DFT results

Calculations on Hf-site Nb (next to 2 S, 2 Se and 2 Te) in a sheet of ordered HfS0.5SeTe0.5 (25% Nb doping) with r2SCAN+rVV10 yield a DOS within ~0.4 eV of EF of 0.346 states/eV per atom.
Calculations on WC-type NbN in P-6m2 with LDA+SOC yield a DOS within ~0.4 eV of EF of 0.137 states/eV per atom.